At the PET-OMAD-S (machine-learned potential) level, Y2Rh4AlGe3 (yttrium rhodium aluminum germanide) (P-4m2, tetragonal) shows a ΔEf of -0.93 eV per atom.
At the rMS-RPBEl level, a 2D form of TiSTe (P2/m, monoclinic) (1 monolayer) (remark: doubtful: it includes the strain energy of another functional's geometry) shows a ΔEf of -1.01 eV per atom.
At the DFT (PBEsol) level, CaAl2O4 (calcium aluminum oxide) (P21/m, monoclinic) shows a ΔEf of -3.17 eV per atom. As measured, CaAl2O4 (orthorhombic) has a formation enthalpy of -2326 kJ/mol.
According to MACE-MPA-0 (machine-learned potential), a sheet of BiIn3Te6 (P21/m) (1 layer) (remark: doubtful: it includes the strain energy of another functional's geometry) has a ΔEf of -0.24 eV per atom.
At the HSE06 hybrid DFT level, Mg2Mo3O8 (P63mc) (remark: doubtful: it includes the strain energy of another functional's geometry) shows a ΔEf of -2.20 eV per atom.
At the r2SCAN meta-GGA level, intermetallic Y6RuRh5 (Cmmm, orthorhombic) shows a ΔEf of -0.81 eV per atom.
According to DFT (PBEsol), Al2BP2As (I-4m2) has a ΔEf of -0.23 eV per atom.
At the DFT (PBEsol) level, Na3Tl2Br5 (sodium thallium bromide) (C2/m, monoclinic) shows a ΔEf of -1.33 eV per atom.
At the r2SCAN meta-GGA level, HfTiPt3Ni3 (Fmmm) shows a ΔEf of -0.80 eV per atom.
At the DFT-LDA level, SnSi4C3Ge2 (Imm2, orthorhombic) (remark: doubtful: it includes the strain energy of another functional's geometry) shows a ΔEf of 0.25 eV per atom.
At the PET-OMAD-S (machine-learned potential) level, Al4GaP2As3 (R3m, rhombohedral) shows a ΔEf of -0.45 eV per atom.
At the DFT-LDA level, HgCdLi2Cs2Se4 (C222, orthorhombic) (remark: doubtful: it includes the strain energy of another functional's geometry) shows a ΔEf of -1.02 eV per atom.
According to MACE-MPA-0 (machine-learned potential), CsRb2K2LiBi2 (R-3m) has a ΔEf of -0.38 eV per atom.
At the DFT (PBEsol) level, HgZnSe2 (mercury zinc selenide) (Pmn21, orthorhombic) shows a ΔEf of -0.42 eV per atom.
At the PET-OMAD-S (machine-learned potential) level, RbCdBiBr6 (rubidium cadmium bismuth bromide) (P312, trigonal) shows a ΔEf of -1.14 eV per atom.
At the r2SCAN+rVV10 level, Cs2ThI6 (cesium thorium iodide) (P-3m1, trigonal) shows a ΔEf of -1.91 eV per atom.